Simulation summary

When P1 S1 Sc1 Se3 in P1̄, triclinic is calculated with HSE, the calculated Eg (monolayer) is 2.26 eV.
We ran r2SCAN+rVV10 with HSE06 band edges on interstitial H in SrY2S4 in Cmcm (in the growth that favours it most) (remark: further charges may be stable) and found that its defect formation enthalpy with the Fermi energy at midgap is 0.54 eV.
We ran r2SCAN with HSE06 band edges on antisite P on the As sublattice in As1 Be1 P1 Si1 in Cc, monoclinic (growth conditions giving the lowest defect formation energy) and found that its defect formation energy at the valence band maximum (q = 0) is -0.03 eV.
When B interstitial migration in yttrium aluminium garnet (garnet, charge state +3) is calculated with RPA+ on r2SCAN's orbitals (remark: this method missed its lab check), the 3D migration barrier is 1.31 eV.
When a Li atom occupying a Zn lattice site in Mg2 P2 Zn1 in P3m1, trigonal (growth conditions giving the lowest defect formation energy) is calculated with r2SCAN with HSE06 band edges, the defect formation energy at the valence band maximum (q = 0) is 1.08 eV and the defect formation energy at the valence band maximum (q = -1) is 1.09 eV.
When a Se atom occupying a P lattice site in P14 Sn1 Zn1 in Pnma, orthorhombic (8d site (0.14, 0.05, 0.12)) is calculated with DD-RSH-CAM (remark: further charges may be stable), the transition level ε(-/+) measured from the VBM is 1.42 eV and the transition level ε(-/+) measured down from the CBM is 0.46 eV.
We ran r²SCAN on F2 Mn1 Sr2 Te2 (110) in P4̄m2, tetragonal (top layer Sr₂Te₂, then MnF₂, from the bulk band edges) and found that its conduction band minimum below the vacuum level is 2.9 eV.
We ran RPA+ on r2SCAN's orbitals on a Schottky defect pair in potassium bromide (rock-salt) and found that its formation energy for well-separated, fully charged defects is 2.36 eV.
When a F atom occupying an O lattice site in calcite-type scandium orthoborate in R3̄c, rhombohedral (growth conditions giving the lowest defect formation energy) is calculated with r2SCAN with HSE06 band edges, the defect formation enthalpy with the Fermi energy at midgap is 0.18 eV.
When a Mg atom occupying a Ga lattice site in ordered GaAs₀.₂₅P₀.₇₅ in P4̄3m, cubic is calculated with DD-RSH-CAM, the transition level ε(-/0) measured from the VBM is 0.05 eV and the transition level ε(-/0) measured down from the CBM is 1.91 eV.
When Sr3FeRhO7 in I4mm is calculated with r²SCAN, the volume is 13 Å3/atom.
When a complex of a S atom occupying an O lattice site and a S atom occupying an O lattice site in alpha-quartz silicon(IV) oxide is calculated with PBE0, the pairing energy (S_O• + S_O• → (S_O-S_O)••, energy cost of separating the pair) is 0.78 eV, the pairing energy (S_O× + S_O• → (S_O-S_O)•, energy cost of separating the pair) is 0.75 eV and the pairing energy (S_O× + S_O× → (S_O-S_O)×, energy cost of separating the pair) is 0.05 eV.